Computed values

r2SCAN+rVV10 run on ZrGe2(010) (Cmcm)/ZrO2(100) (P42/nmc) stack (remark: this method failed a lab check: work of separation) finished: work of separation = 1.67 J/m²
r2SCAN+rVV10 with HSE06 band edges run on PdS2 on BiOBr finished: electron barrier from the lower sheet into the upper = 0.874 eV
r2SCAN+rVV10 with HSE06 band edges run on Fm-3m Al(100) on P21/c NdCuS2(011) (remark: this method failed a lab check: a barrier's change between two metals on one substrate; 4f levels left out) finished: electron barrier = 0.608 eV, hole barrier = 1.46 eV
HSE06 with spin–orbit coupling run on AlSb/In0.75Al0.25As0.625Sb0.375 heterojunction on AlSb(001) finished: electron barrier from the first layer into the second = -1.01 eV, hole barrier from the first layer into the second = -0.0502 eV, calculated first layer's gap = 1.54 eV, calculated second layer's gap = 0.487 eV
evGW0 from r2SCAN run on Ba4Y3F17 (space group P1) finished: least direct gap by evGW0 = 11.47 eV
r2SCAN+rVV10 run on Ru(0001) in contact with fluorite-type CaF2(111) finished: spacing = 2.37 Å
r2SCAN+rVV10 with HSE06 band edges run on Hf3AlN(021) (Cmcm)/Lu2Si2O7(110) (C2/m) (remark: this method failed a lab check: a barrier's change between two metals on one substrate) finished: electron barrier = 1.69 eV, hole barrier = 5.04 eV
r2SCAN+rVV10 run on Fd-3m Ge(110) on P-4m2 InGaAs2(100) [zincblende (110)] finished: work of separation = 1.89 J/m², shortest distance across = 2.46 Å, interface dipole = 0.0768 eV
r2SCAN with HSE06 band edges run on film of MoSc on a-HfO2 (remark: a learned potential made the glass; doubtful) finished: hole barrier = 4.50 eV
r2SCAN+rVV10 run on PdAs2(110) (Pa-3)/InSe(0001) (P63/mmc) stack finished: shortest distance across = 3.05 Å, interface dipole = 0.209 eV
r2SCAN+rVV10 with HSE06 band edges run on bilayer with SnO on top of MoTe2 (remark: this method failed a lab check: barrier for holes) finished: hole barrier from the lower sheet into the upper = 1.07 eV
r2SCAN+rVV10 run on AlAs(110) (F-43m)/Ca2V2O7(001) (P-1) stack finished: work of separation = 0.841 J/m², shortest distance across = 1.80 Å, interface dipole = 1.47 eV
r2SCAN+rVV10 run on PdTe2(0001) (P-3m1)/Cs2TeCl6(111) (Fm-3m) stack finished: shortest distance across = 3.66 Å, interface dipole = 0.256 eV
r2SCAN+rVV10 run on BaSnO3(100) (Pm-3m)/Cu2CdSiTe4(001) (I-42m) stack finished: work of separation = 0.967 J/m², shortest distance across = 1.87 Å, interface dipole = 0.711 eV
r2SCAN+rVV10 run on Mg(0001) (P63/mmc)/MoSe2(0001) (P63/mmc) stack (remark: this method failed a lab check: work of separation) finished: work of separation = 0.446 J/m²
r2SCAN+rVV10 run on Pnnm RuSb2(101) on Fm-3m RbCl(100) finished: work of separation = 0.344 J/m², shortest distance across = 3.17 Å, interface dipole = 1.34 eV